{"compound": "unpassivated MgO(100) surface", "system": "ligand transfer O* + CH3COCl → O-CO(CH3)* + Cl*, which hands Cl to a top Mg atom (originally bonded to 5 O), 1.41 nm² surface cell", "method": "r2SCAN+rVV10", "chlorine-magnesium distance in the transition-state geometry, for the bond that forms [angstrom]": 2.69, "carbon-oxygen distance in the transition-state geometry, for the bond that forms [angstrom]": 2.14, "C-Cl separation at the saddle point (bond broken in the reaction) [angstrom]": 1.90, "lower bound on the imaginary-mode wavenumber of the transition state [cm^-1]": 191}